Simulation summary

With PBEsol, we obtain for the (11-20) surface of silver aluminum selenide (AgAlSe<sub>2</sub>) (space group R-3m) (slab thickness = 3.7 Å) an electron affinity of 3.7 eV. With HSE06, we obtain for the (001) surface of gold aluminum sulfide (AuAlS<sub>2</sub>) (space group C2/c) (slab thickness = 14.6 Å) an electron affinity of 3.8 eV. With HSEsol, we obtain for the (010) surface of RuSbAs (space group P2<sub>1</sub>/c) (slab thickness = 12.8 Å) an electron affinity of 4.7 eV. Calculations on N<sub>O</sub> (1-fold site) in a sheet of zirconium tungsten oxide (ZrW<sub>2</sub>O<sub>8</sub>) (1/24 substitution) with r2SCAN yield an electron affinity of 7.0 eV.